First-principles data

Co2Pt2Cu5 in Imm2 by r2SCAN meta-GGA -> net moment 0.49 μB/atom
CuInSn in R-3m by DFT (PBEsol) -> density of states within about 0.4 eV of the Fermi level 0.373 states/eV per atom
ScHf2NbO8 in C2, N dopant on an O site (4-fold site), 1 in every 16 substituted by r2SCAN meta-GGA -> net spin moment of the cell 1 μB, largest spin moment on one atom 0.541 μB
Co2WSiGe in Cmcm by r²SCAN+rVV10 -> density of states within about 0.4 eV of the Fermi level 0.688 states/eV per atom, energy of mixing from Co2WSi2 and Co2WGe2 in the I4/mmm structure 8.456 meV/atom
SrRuSi2 in P2_1/m by PET-OMAD-S (machine-learned potential) -> energy of formation -0.62 eV/atom
ScPt2Zn3 in P6/mmm, Ti dopant on a Sc site, 1 in every 6 substituted by HSE06 hybrid DFT (remark: doubtful) -> net spin moment of the cell 0.647 μB
Au4Ag4Sn in I4/mmm by DFT (PBEsol) -> lowest optical phonon at the zone centre (negative if imaginary) 53.48 cm⁻¹
Nb4Cr4CN3 in Amm2, S dopant on a N site (site 2 of 2), 1 in every 6 substituted by DFT (PBEsol) -> substitution energy 3.12 eV
(100) FrAsSe3 surface in P2_1, 19.8-Å-thick slab by DFT (PBEsol) -> electron affinity 3.02 eV
Hf2Ta2C3N in Pmmm, neutral C on the N site, 32-site supercell by HSEsol -> density of states within about 0.4 eV of the Fermi level 0.183 states/eV per atom
(100) D022 MoNi3 surface in I4/mmm, 3.5-Å-thick slab by HSE06 hybrid DFT -> calculated band gap 0.00 eV
ScPd2Zn3 in P6/mmm, Pt dopant on a Pd site, 16.7% Pt-doped by r2SCAN meta-GGA -> lattice constant a 5.078 Å, lattice constant c 4.301 Å, mean distance from the doped site to its 12 nearest neighbours 2.766 Å, change in volume per atom 0.075 %
hafnium diboride in P-3m1, Mg dopant on a Hf site, 1 in every 18 substituted by DFT (PBEsol) -> substitution energy 2.99 eV
MgMn2SnO6 in R3, Cl dopant on an O site (site 1 of 2), 1 in every 24 substituted by r2SCAN meta-GGA -> calculated widest gap near the Fermi level 0.554 eV, calculated gap between filled and empty levels 0.554 eV
(100) HfZr2Ga2 surface in P4/mbm, 10.8-Å-thick slab by r2SCAN meta-GGA -> mean distance to the nearest neighbour 2.711 Å, distance between the film's outermost nuclei 9.550 Å, shortest distance between two atoms 2.558 Å
MgSbSe3 in R-3 by HSE06+D3 -> volume 27.0 Å³/atom